Simulation summary

DFT-HSE06 run on BiAs(112̄0) (R3m, rhombohedral), 16.7 Å film (remark: doubtful: the k-points may have missed a band edge, or a crossing of bands) finished: calculated band gap = 0.40 eV
DFT-PBEsol run on Ga4Al2SbPAs4 (C2) finished: calculated band gap = 0.57 eV
DFT-PBEsol run on LiYCu₄ (F4̄3m, cubic), neutral yttrium vacancy, 24-atom cell, from the pure elements finished: defect formation energy = 2.78 eV
PBE+D3 run on antifluorite K₂Se(111), 8.6 Å film (remark: doubtful: it includes the strain energy of another functional's geometry) finished: surface energy = 0.24 J/m2
RPBE run on β1-NiZn(110) (P4/mmm, tetragonal), 11.3 Å film (remark: doubtful: it includes the strain energy of another functional's geometry) finished: surface energy = 1.30 J/m2
PET-OMat-S (machine-learned potential) run on Fe₆Co₅Ni (Pmmm, orthorhombic), neutral cobalt vacancy (site 1 of 3), 24-atom cell, from the pure elements finished: defect formation energy = 1.51 eV
DFT-r2SCAN run on CsK₃Ag₄Ti₂Te₈ (Amm2, orthorhombic) finished: density = 4.843 g/cm³, mean distance to the nearest neighbour = 2.926 Å, lattice constant a = 14.86 Å, lattice constant b = 9.113 Å, lattice constant c = 9.104 Å, mean distance from Cs to its 18 nearest neighbours = 4.224 Å
DFT-PBEsol run on CaPbZrTiO₆ (Pm, monoclinic) finished: mean distance from Ti to its 5 nearest neighbours = 1.925 Å, mean distance from Zr to its 5 nearest neighbours = 2.037 Å
PBE+D3 run on mixed-valence perovskite CsAuCl₃, neutral cesium vacancy, 30-atom cell finished: calculated gap between filled and empty levels = 0.000 eV
DFT-PBE run on Nb2GaC (P63/mmc), (10-10) surface, 13.4 Å film finished: density of states within about 0.2 eV of the Fermi level = 0.524 states/eV per atom
MACE-MPA-0 (machine-learned potential) run on PtCu₅ (C2/m, monoclinic) finished: energy of formation = -0.09 eV/atom
r²SCAN+D3(BJ)-ATM run on ThGaSi(100) (I4̄m2, tetragonal), 6.2 Å film finished: work function = 3.78 eV
MACE-MPA-0 (machine-learned potential) run on Na₂Au₂TeSe (Amm2, orthorhombic) (remark: doubtful) finished: volume = 26.3 Å³/atom
DFT-PBEsol run on ScAg₂Al(110) (Fm3̄m, cubic), 4.6 Å film finished: density of states within about 0.2 eV of the Fermi level = 0.611 states/eV per atom
DFT-r2SCAN run on As₂Se₃, 2D form (remark: doubtful: it includes the strain energy of another functional's geometry) finished: energy of formation = -0.10 eV/atom
DFT-PBEsol run on Au₂O₃(010) (Fdd2, orthorhombic), 6.4 Å film finished: surface energy = 1.30 J/m2